Task: estimate the optB86b-vdW result for 2L BN (parallel stacking, Ab Bc → Ab Ca sliding) (0.5 GPa out-of-plane compression, bottom-to-top site notation, anions capitalized) (remark: not checked against measurements).
Answer: in-plane lattice parameter a constrained to the monolayer value 2.510 Å, change in the electrostatic potential jump, upper minus lower vacuum -311.0 mV, magnitude of ΔP_2D/2 on switching (out-of-plane dipole per unit area) 1.377 pC/m, C11 (2D, monolayer) 289.3 N/m and C12 (2D, monolayer) 63.8 N/m

Q: What does optB86b-vdW give for a 4-layer stack of MoSe2 in AbA CaC AcA CbC stacking (sites lettered from the bottom, anions in capitals) (remark: not checked against measurements)?
A: The in-plane lattice parameter a constrained to the monolayer value is 3.291 Å, the interlayer binding energy E_b per interface is 25.09 meV/Å², the potential step (top vacuum minus bottom vacuum) is 0.0 mV and the out-of-plane 2D polarization (positive upward) is 0.000 pC/m.

Task: estimate the r²SCAN+rVV10 result for a 5-layer stack of MoS2 in AbA BcB CaC AcA CaC stacking (sites lettered from the bottom, anions in capitals).
Answer: in-plane lattice parameter a constrained to the monolayer value 3.171 Å

Q: What does rev-vdW-DF2 give for multilayer WS₂ with 4 layers ordered AbA, BcB, AbA, BaB from the bottom up (site letters run upward through the stack, cations lowercase and anions uppercase) (remark: not checked against measurements)?
A: The in-plane lattice parameter a constrained to the monolayer value is 3.170 Å, the interlayer binding energy E_b per interface is 22.61 meV/Å², the potential step (top vacuum minus bottom vacuum) is 0.1 mV and the out-of-plane 2D polarization (positive upward) is 0.001 pC/m.

Q: What does rev-vdW-DF2 give for AbA/CaC/AbA/BaB-stacked 4-layer WSe₂ (site letters run upward through the stack, cations lowercase and anions uppercase) (remark: not checked against measurements)?
A: The in-plane lattice parameter a constrained to the monolayer value is 3.299 Å, the interlayer binding energy E_b per interface is 22.65 meV/Å², the potential step (top vacuum minus bottom vacuum) is -0.1 mV and the out-of-plane 2D polarization (positive upward) is -0.001 pC/m.

Q: What does r²SCAN+rVV10 give for a stack of MoS2, WS2 and WS2 (bottom to top) in AbA BcB CbC stacking (stacking listed bottom to top, anions in uppercase, layers strained to a common in-plane lattice constant) (remark: not checked against measurements)?
A: The lattice parameter is 3.173 Å, the ε_biax(MoS₂ layer) is 0.05 %, the ε_biax(WS₂ layer) is -0.02 %, the interlayer binding energy E_b per interface is 22.14 meV/Å², the potential step (top vacuum minus bottom vacuum) is -22.6 mV and the out-of-plane 2D polarization (positive upward) is -0.200 pC/m.

Task: estimate the rev-vdW-DF2 result for a stack of MoSe2, MoSe2 and WSe2 (bottom to top) in AbA BcB AbA stacking (stacking listed bottom to top, anions in uppercase, layers strained to a common in-plane lattice constant) (remark: not checked against measurements).
Answer: lattice parameter 3.296 Å, interlayer binding energy E_b per interface 22.59 meV/Å², potential step (top vacuum minus bottom vacuum) 39.8 mV and out-of-plane 2D polarization (positive upward) 0.352 pC/m

Q: What does DFT (LDA) give for an antiparallel HfSe₂ bilayer undergoing an interlayer translation from the AbC AcB to the AbC BaC registry (+2% in-plane biaxial strain, sites labeled bottom to top, uppercase for anions and lowercase for cations) (remark: not checked against measurements)?
A: The lattice const. (fixed to the 1L value at this strain) is 3.748 Å, the change in the electrostatic potential jump, upper minus lower vacuum is -177.1 mV, the magnitude of ΔP_2D/2 on switching (out-of-plane dipole per unit area) is 0.784 pC/m, the interlayer sliding barrier is 12.57 meV per unit cell, the energy barrier per unit area for interlayer sliding is 1.033 meV/Å² and the maximum interlayer shear stress is 242 MPa.

Q: What does optB86b-vdW give for an antiparallel ZrSe₂ bilayer undergoing an interlayer translation from the AbC AcB to the AbC BaC registry (8 GPa out-of-plane compression, bottom-to-top site notation, anions capitalized) (remark: not checked against measurements)?
A: The in-plane lattice parameter a constrained to the monolayer value is 3.763 Å, the change in the electrostatic potential jump, upper minus lower vacuum is -170.2 mV, the magnitude of ΔP_2D/2 on switching (out-of-plane dipole per unit area) is 0.754 pC/m, the C11 (2D, monolayer) is 67.9 N/m and the C12 (2D, monolayer) is 13.0 N/m.

Task: estimate the r²SCAN+rVV10 result for a stack of α-In2Se3 (fourfold side down), α-In2Se3 (fourfold side up) and α-In2Se3 (fourfold side down) (bottom to top) in AbBcA BcAaB AbBcA stacking (site letters run upward through the stack, cations lowercase and anions uppercase) (remark: not checked against measurements).
Answer: in-plane lattice parameter a constrained to the monolayer value 4.028 Å, magnitude of the electrostatic potential step across a lone α-In2Se3 layer on this lattice 1.364 V, interlayer binding energy E_b per interface 15.70 meV/Å², potential step (top vacuum minus bottom vacuum) -1365.6 mV and out-of-plane 2D polarization (positive upward) -12.091 pC/m

Task: estimate the optB86b-vdW result for a parallel-stacked heterobilayer of HfSe₂ on ZrSe₂ switched from AbC AbC to AbC BcA by interlayer sliding (stacking listed bottom to top, anions in uppercase, layers strained to a common in-plane lattice constant) (remark: not checked against measurements).
Answer: lattice parameter 3.745 Å, change in the electrostatic potential jump, upper minus lower vacuum -27.7 mV and magnitude of ΔP_2D/2 on switching (out-of-plane dipole per unit area) 0.123 pC/m

Task: estimate the DFT (LDA) result for an antiparallel PtS₂ bilayer undergoing an interlayer translation from the AbC AcB to the AbC BaC registry (4 GPa out-of-plane compression, bottom-to-top site notation, anions capitalized) (remark: not checked against measurements).
Answer: in-plane lattice parameter a constrained to the monolayer value 3.519 Å, change in the electrostatic potential jump, upper minus lower vacuum -363.6 mV, magnitude of ΔP_2D/2 on switching (out-of-plane dipole per unit area) 1.610 pC/m, interlayer sliding barrier 61.38 meV per unit cell, energy barrier per unit area for interlayer sliding 5.725 meV/Å² and maximum interlayer shear stress 1401 MPa

Task: estimate the DFT (LDA) result for a parallel-stacked heterobilayer of SnSe₂ on GaSe sliding from the AbbA BcA to the AbbA CaB configuration (stacking listed bottom to top, anions in uppercase, layers strained to a common in-plane lattice constant) (remark: not checked against measurements).
Answer: lattice parameter 3.736 Å, change in the electrostatic potential jump, upper minus lower vacuum 93.2 mV, magnitude of ΔP_2D/2 on switching (out-of-plane dipole per unit area) 0.413 pC/m, sliding barrier (out of AbbA BcA stacking) 20.49 meV per unit cell, sliding barrier per area (out of AbbA BcA stacking) 1.695 meV/Å² and sliding barrier (out of AbbA CaB stacking) 11.77 meV per unit cell

Task: estimate the DFT (r2SCAN) result for an α-In₂Se₃-structured In₂S₃ single layer (biaxial strain of +4%, optimized from a polar starting geometry, lower metal four-coordinate and upper metal six-coordinate) (remark: not checked against measurements).
Answer: lattice parameter 4.044 Å, thickness measured from the bottom atomic plane to the top atomic plane 6.14 Å, height of the middle anion above the metals' mean 0.404 Å, out-of-plane 2D polarization (positive upward) -13.47 pC/m, vacuum-to-vacuum electrostatic potential step (top minus bottom) -1.521 V and mean in-plane 2D stress (positive if tensile) 4.08 N/m

Task: estimate the DFT (LDA) result for a 4-layer stack of H-MoTe2 in AbA BcB CbC BaB stacking (site letters run upward through the stack, cations lowercase and anions uppercase) (remark: not checked against measurements).
Answer: in-plane lattice parameter a constrained to the monolayer value 3.465 Å, potential step (top vacuum minus bottom vacuum) -138.9 mV and out-of-plane 2D polarization (positive upward) -1.230 pC/m

Q: What does optB86b-vdW give for a bilayer of WSSe (Se-W-S from the bottom) on MoSe2 sliding from AbA BcB to AbA CaC stacking (stacking listed bottom to top, anions in uppercase, layers strained to a common in-plane lattice constant) (remark: not checked against measurements)?
A: The lattice parameter is 3.259 Å, the change in the electrostatic potential jump, upper minus lower vacuum is 88.3 mV and the magnitude of ΔP_2D/2 on switching (out-of-plane dipole per unit area) is 0.391 pC/m.

Task: estimate the r²SCAN+rVV10 result for bilayer InSe (parallel, AbbA BccB → AbbA CaaC sliding) (+1% in-plane biaxial strain, sites labeled bottom to top, uppercase for anions and lowercase for cations) (remark: not checked against measurements).
Answer: lattice const. (fixed to the 1L value at this strain) 4.045 Å, change in the electrostatic potential jump, upper minus lower vacuum -7.0 mV, magnitude of ΔP_2D/2 on switching (out-of-plane dipole per unit area) 0.031 pC/m, interlayer binding energy 14.73 meV/Å², interlayer sliding barrier 20.26 meV per unit cell and energy barrier per unit area for interlayer sliding 1.430 meV/Å²

Q: What does r²SCAN+rVV10 give for an α-In₂Se₃-structured Ga₂S₃ single layer (relaxed from a polar start, fourfold metal below and sixfold above)?
A: The lattice parameter is 3.593 Å.

Task: estimate the optB86b-vdW result for a 5-layer stack of GaSe in AbbA BccB AbbA BccB AbbA stacking (sites lettered from the bottom, anions in capitals) (remark: not checked against measurements).
Answer: in-plane lattice parameter a constrained to the monolayer value 3.773 Å, interlayer binding energy E_b per interface 18.74 meV/Å², potential step (top vacuum minus bottom vacuum) 0.0 mV and out-of-plane 2D polarization (positive upward) 0.000 pC/m

Task: estimate the DFT (LDA) result for a 4-layer stack of WSi2N4 in AbBcBbA BcCaCcB CaAbAaC AbBcBbA stacking (site letters run upward through the stack, cations lowercase and anions uppercase) (remark: not checked against measurements).
Answer: in-plane lattice parameter a constrained to the monolayer value 2.885 Å, potential step (top vacuum minus bottom vacuum) 421.2 mV and out-of-plane 2D polarization (positive upward) 3.729 pC/m

Task: estimate the optB86b-vdW result for a bilayer of H-WSTe (Te-W-S from the bottom) on MoSe2 sliding from AbA BcB to AbA CaC stacking (stacking listed bottom to top, anions in uppercase, layers strained to a common in-plane lattice constant) (remark: not checked against measurements).
Answer: lattice parameter 3.317 Å, change in the electrostatic potential jump, upper minus lower vacuum 75.8 mV and magnitude of ΔP_2D/2 on switching (out-of-plane dipole per unit area) 0.335 pC/m

Q: What does DFT (LDA) give for an antiparallel SnS₂ bilayer undergoing an interlayer translation from the AbC AcB to the AbC BaC registry (4 GPa out-of-plane compression, bottom-to-top site notation, anions capitalized) (remark: not checked against measurements)?
A: The in-plane lattice parameter a constrained to the monolayer value is 3.619 Å, the change in the electrostatic potential jump, upper minus lower vacuum is -148.9 mV, the magnitude of ΔP_2D/2 on switching (out-of-plane dipole per unit area) is 0.659 pC/m, the interlayer sliding barrier is 63.14 meV per unit cell, the energy barrier per unit area for interlayer sliding is 5.566 meV/Å² and the maximum interlayer shear stress is 1322 MPa.

Q: What does optB86b-vdW give for a parallel bilayer of WSi2N4 on MoSi2N4 sliding from AbBcBbA BcCaCcB to AbBcBbA CaAbAaC stacking (sites lettered from the bottom, anions in capitals, strained to a common lattice) (remark: not checked against measurements)?
A: The lattice parameter is 2.906 Å, the change in the electrostatic potential jump, upper minus lower vacuum is -278.9 mV and the magnitude of ΔP_2D/2 on switching (out-of-plane dipole per unit area) is 1.235 pC/m.

Task: estimate the r²SCAN+rVV10 result for a bilayer of WSSe (S-W-Se from the bottom) on WSe2 sliding from AbA BcB to AbA CaC stacking (stacking listed bottom to top, anions in uppercase, layers strained to a common in-plane lattice constant) (remark: not checked against measurements).
Answer: lattice parameter 3.268 Å, ε_biax(WSe₂ layer) -1.06 %, biaxial strain of the WSSe (S-W-Se from the bottom) layer 0.97 %, magnitude of the electrostatic potential step across a lone WSSe layer on this lattice 0.706 V, change in the electrostatic potential jump, upper minus lower vacuum 112.7 mV and magnitude of ΔP_2D/2 on switching (out-of-plane dipole per unit area) 0.499 pC/m

Task: estimate the r²SCAN+rVV10 result for a parallel bilayer of GaS on H-MoTe2 sliding from AbA BccB to AbA CaaC stacking (stacking listed bottom to top, anions in uppercase, layers strained to a common in-plane lattice constant) (remark: not checked against measurements).
Answer: lattice parameter 3.557 Å, biaxial strain of the H-MoTe2 layer 0.59 %, ε_biax(GaS layer) -0.54 %, change in the electrostatic potential jump, upper minus lower vacuum 52.3 mV, magnitude of ΔP_2D/2 on switching (out-of-plane dipole per unit area) 0.231 pC/m and interlayer binding energy (in AbA BccB stacking) 17.89 meV/Å²

Q: What does DFT (LDA) give for a parallel bilayer of HfSe2 on GaSe sliding from AbbA BcA to AbbA CaB stacking (sites lettered from the bottom, anions in capitals, strained to a common lattice) (remark: not checked against measurements)?
A: The lattice parameter is 3.691 Å, the change in the electrostatic potential jump, upper minus lower vacuum is 136.6 mV, the magnitude of ΔP_2D/2 on switching (out-of-plane dipole per unit area) is 0.605 pC/m, the sliding barrier (out of AbbA BcA stacking) is 26.02 meV per unit cell, the sliding barrier per area (out of AbbA BcA stacking) is 2.205 meV/Å² and the sliding barrier (out of AbbA CaB stacking) is 4.90 meV per unit cell.

Q: What does DFT (LDA) give for a stack of α-In2Se3-type Ga2Se3 (fourfold side down), α-In2Se3-type Ga2Se3 (fourfold side up) and α-In2Se3-type Ga2Se3 (fourfold side down) (bottom to top) in AbBcA BaCcB CaAbC stacking (site letters run upward through the stack, cations lowercase and anions uppercase) (remark: not checked against measurements)?
A: The in-plane lattice parameter a constrained to the monolayer value is 3.736 Å, the potential step (top vacuum minus bottom vacuum) is -1172.7 mV and the out-of-plane 2D polarization (positive upward) is -10.383 pC/m.

Task: estimate the rev-vdW-DF2 result for a parallel bilayer of GaSe-type AlS on H-MoTe2 sliding from AbA BccB to AbA CaaC stacking (stacking listed bottom to top, anions in uppercase, layers strained to a common in-plane lattice constant) (remark: not checked against measurements).
Answer: lattice parameter 3.545 Å, change in the electrostatic potential jump, upper minus lower vacuum -10.1 mV and magnitude of ΔP_2D/2 on switching (out-of-plane dipole per unit area) 0.045 pC/m

Task: estimate the r²SCAN+rVV10 result for an antiparallel bilayer of SnSe2 sliding from AbC AcB to AbC BaC stacking (under a vertical pressure of 8 GPa, sites lettered from the bottom, anions in capitals) (remark: not checked against measurements).
Answer: in-plane lattice parameter a constrained to the monolayer value 3.816 Å, change in the electrostatic potential jump, upper minus lower vacuum -160.4 mV, magnitude of ΔP_2D/2 on switching (out-of-plane dipole per unit area) 0.710 pC/m, interlayer sliding barrier 97.56 meV per unit cell, energy barrier per unit area for interlayer sliding 7.737 meV/Å² and maximum interlayer shear stress 1744 MPa

Q: What does optB86b-vdW give for an antiparallel HfS₂ bilayer undergoing an interlayer translation from the AbC AcB to the AbC BaC registry (2 GPa out-of-plane compression, bottom-to-top site notation, anions capitalized) (remark: not checked against measurements)?
A: The in-plane lattice parameter a constrained to the monolayer value is 3.612 Å, the change in the electrostatic potential jump, upper minus lower vacuum is -100.1 mV, the magnitude of ΔP_2D/2 on switching (out-of-plane dipole per unit area) is 0.443 pC/m, the C11 (2D, monolayer) is 84.6 N/m and the C12 (2D, monolayer) is 14.8 N/m.